{"formula": "Sc8C4N", "sg": "R-3m", "xc": "MACE-MPA-0 (machine-learned potential)", "elastic constant C44 [GPa]": 61.19, "Poisson's ratio (Hill average)": 0.248}
{"formula": "VNi6Si", "sg": "P4/mmm", "xc": "PET-OMat-S (machine-learned potential)", "elastic constant C44 [GPa]": 126.2, "Poisson's ratio (Hill average)": 0.304}